harmonic transition-state theory on RPBE//rev-vdW-DF2 run on reaction Si3H8* → SiH3SiHSiH3* + H* on Si-terminated Mo3Si(110) precovered with 3.7 N(CH3)2 per nm², 1.35 nm² cell (remark: the layer rearranges into a higher form than its reference, and a lower one may exist; an adsorbate has partly split; the search may have missed a lower arrangement of the layer) finished: log₁₀ of the forward rate constant k_f (s⁻¹) at 200 °C = 12.3, log₁₀ of the forward rate constant k_f (s⁻¹) at 300 °C = 12.5, log₁₀ of the forward rate constant k_f (s⁻¹) at 400 °C = 12.6, log10 of the site-normalized backward rate constant in s⁻¹ at unit coverages, 300 °C = 8.8
PW6B95-D3(BJ)//ωB97X-D3(BJ) run on gas-phase addition MoO2(acac)2 + BCl3 → MoO(BCl2O)(acac)2Cl, acac: acetylacetonate (remark: not checked against measurements) finished: ΔH_TS (298 K, singlet, step 1 of 2, vs. separated reactants) = -10.1 kJ mol⁻¹